DFT results

AlGa3N4 [Amm2] by PBEsol => D$_{calc}$ 5.444 g cm⁻³, nearest-neighbor distance averaged over all atoms 1.918 angstrom, a 3.160 angstrom, b-axis lattice constant 6.319 angstrom, cell length c 8.928 angstrom, mean bond length at the Ga site for 4-fold coordination 1.945 angstrom
TiTaSi4 [P21/m], (010) surface, 7.2 Å film by rSCAN (remark: doubtful: it includes the strain energy of another functional's geometry) => γ$_{surf}$ 1.49 J/m^2
trigonal ordered GaTe$_{0.75}$S$_{0.25}$ [P3m1], P$_{S}$, sublattice concentration 1/4 by WC (remark: doubtful: it includes the strain energy of another functional's geometry) => substitutional energy 1.12 eV
CdSb-type ZnAs(001) surface, slab thickness = 11.5 Å by PBE => E$_{vac}$ − E$_{VBM}$ 4.66 eV
trigonal InAlAsSb [P3m1], Sn$_{As}$ (next to 4 Al), x_Sn = 11.1% by PBEsol (remark: doubtful: the moment doesn't fit the electron count, so bands are partly filled on this k-mesh) => theoretical electronic gap between occupied and empty levels 0.000 eV
rhombohedral CsSnBr$_3$ [R$\bar{3}$m] by HSE06 => theoretical E$_{gap}$ 0.66 eV
tetragonal LaGe$_2$TaO$_8$ [I$\bar{4}$m2] by PBEsol => average volume per atom 12.7 Å^3/atom
rhombohedral HgSnCO(11$\bar{2}$0) surface [R3m], slab thickness = 14.5 Å by PBE => E$_{vac}$ − E$_{VBM}$ 5.30 eV